DFT results

r2SCAN on r2SCAN+rVV10 geometries predicts that a Si atom (in a molecule with no bond to the surface; bonded to 2 H and 2 N) of intact adsorbed SiH2(NEt2)2 on amorphous SiO2 with 4.1 Si-CH3 per nm² (coverage 0.69 per nm²) (remark: one small patch, and a learned potential made the glass) has a Bader charge on Si in the ground state of 2.87 e, a q_Bader(Si) with the core hole (hole charge included) of 2.43 e and a Bader electrons gained by the adsorbate upon core-hole creation (overestimates the charge transfer) of 0.05.

DFT (r2SCAN) gives a nearest-neighbor Al_Si–C_Si pair in beta-Si3N4 [P63/m] (charge -1) a mean Bader charge per atom for 2 Si atoms lying 3.2 Å from the defect center of 3.07 e, a mean Bader charge per atom for 2 Si atoms lying 3.3 Å from the defect center of 3.09 e, a mean Bader charge per atom for 2 Si atoms lying 3.6 Å from the defect center of 3.08 e, a Bader atomic charge at a single Si site (distance to defect centre: 4.2 Å) of 3.08 e and a mean Bader charge per atom for 2 Si atoms lying 4.3 Å from the defect center of 3.07 e.

r2SCAN on r2SCAN+rVV10 geometries predicts that a surface Si atom (bonded to Cl and 2 Si, and to O of the adsorbate; 1.9 Å below the adsorbate-free surface's top heavy atom) beside reacted CF3COOH (inserted into a surface Si-Si bond) on Si(100)-(2×1), with one Cl on each dimer atom (coverage 0.85 per nm²) (remark: other products may be lower) has a Bader charge on Si in the ground state of 1.45 e and a q_Bader(Si) with the core hole (hole charge included) of 0.62 e.